Formula	System	Theory	Remark	Result
clean Cu(111)	surface Cu atom (bonded to 9 Cu, and to Sc of the adsorbate; level with the adsorbate-free surface's top heavy atom) beside intact adsorbed ScCp3, adsorbate coverage of 1.14 per nm²	r²SCAN ΔSCF on r²SCAN+rVV10 geometries	its lab check passed, but had no case like this; partly dissociated, with a bond stretched by over 18%	BE(Cu 2p3/2) relative to the Fermi edge with single-line experimental calibration 932.64 eV; Cu 2p3/2 BE shift from the substrate signal -0.16 eV; Cu 2p3/2 CLS in the initial-state approximation, relative to the substrate peak -0.18 eV; final-state contribution to the Cu 2p3/2 core-level shift relative to the substrate peak 0.02 eV
bare Cu2O (111) substrate	surface Cu atom (bonded to O, and to O of the adsorbate; 0.6 Å below the adsorbate-free surface's top heavy atom) beside reacted CF3COOH (split into C2F3O2 (on Cu) and H (on O)), adsorbate coverage of 0.81 per nm²	r²SCAN ΔSCF on r²SCAN+rVV10 geometries	its lab check passed, but had no case like this; another termination may be more stable; the surface is metastable, as it has a lower form; includes a rearrangement of the slab; its calibration, in a metal, may not carry over; other products may be lower; less sure for a transition metal in a compound	Cu 2p3/2 core-level binding energy (CLBE, from the surface's pre-adsorption vacuum level, aligned to one measured peak) 937.59 eV